Calculated properties

| compound | system | functional | remark | smallest-magnitude principal value of the ¹³C hyperfine tensor [MHz] | intermediate-magnitude principal value of the ¹³C hyperfine tensor [MHz] | largest-magnitude principal value of the ¹³C hyperfine tensor [MHz] | part of the ¹³C hyperfine constant a_iso due to core-electron spin polarization [MHz] |
|---|---|---|---|---|---|---|---|
| cubic diamond (C) | gold on a lattice site, charge -2, spin 1/2, about Cs symmetry, nucleus: C with 4 C at 1.49 to 1.57 Å, 1.49 Å from the atom with the most spin, mean of 2 alike | HSE06 | - | -17.6 | -17.9 | -19.1 | 2.24 |
| 4H-SiC | silicon-site vanadium next to a native carbon interstitial, 4H polytype, charge +1, spin 1, on the quasi-cubic site of Si, about C3v symmetry, nucleus: C with 4 Si at 1.85 to 1.89 Å, 3.89 Å from the atom with the most spin, mean of 6 alike | HSE06 | the ground state is unsure | 2.83 | 2.96 | 5.17 | -0.57 |